First-principles data

[r2SCAN] Ca₅Te₃O₁₄ (space group Cmce, orthorhombic): mean Ca Bader volume = 11.9 Å³, mean Te Bader volume = 8.6 Å³, mean O Bader volume = 14.2 Å³
[r2SCAN] Ca₅Pd (space group Pmma, orthorhombic): mean Ca Bader volume = 26.8 Å³, mean Pd Bader volume = 57.9 Å³
[r2SCAN+U+rVV10] CsMo3Br3Cl4 (space group P-31c): mean Cs Bader volume = 39.2 Å³, mean Mo Bader volume = 13.3 Å³, mean Br Bader volume = 39.4 Å³, mean Cl Bader volume = 27.0 Å³
[r2SCAN] YNi2In2 (space group P4/nmm): mean Y Bader volume = 17.1 Å³, mean Ni Bader volume = 17.8 Å³, mean In Bader volume = 21.9 Å³
[r2SCAN+U] NaCrVF6 (space group P-31c): mean Na Bader volume = 8.3 Å³, mean Cr Bader volume = 7.6 Å³, mean V Bader volume = 10.8 Å³, mean F Bader volume = 14.8 Å³
[r2SCAN] HfAu₄In (space group C2/m, monoclinic): mean Hf Bader volume = 12.8 Å³, mean Au Bader volume = 20.9 Å³, mean In Bader volume = 16.2 Å³
[r2SCAN] CaIrSi (space group P4/nmm, tetragonal): mean Ca Bader volume = 14.9 Å³, mean Ir Bader volume = 22.3 Å³, mean Si Bader volume = 21.8 Å³
[r2SCAN] beta-PbO₂ (space group P4₂/mnm, tetragonal): mean Pb Bader volume = 14.0 Å³, mean O Bader volume = 14.2 Å³
[r2SCAN] PtCuAg (space group I4mm, tetragonal): mean Pt Bader volume = 17.5 Å³, mean Cu Bader volume = 11.0 Å³, mean Ag Bader volume = 15.3 Å³
[r2SCAN+rVV10] Tl₅ScSe₄ (space group C2/m, monoclinic): mean Tl Bader volume = 31.2 Å³, mean Sc Bader volume = 11.2 Å³, mean Se Bader volume = 31.3 Å³
[r2SCAN] Er₂ZnS₄ (space group Pnma, orthorhombic): mean Er Bader volume = 14.9 Å³, mean Zn Bader volume = 13.3 Å³, mean S Bader volume = 30.0 Å³
[r2SCAN] Zr(Se₂O₅)(SeO₄) (space group Cc, monoclinic): mean Zr Bader volume = 10.4 Å³, mean Se Bader volume = 13.1 Å³, mean O Bader volume = 16.5 Å³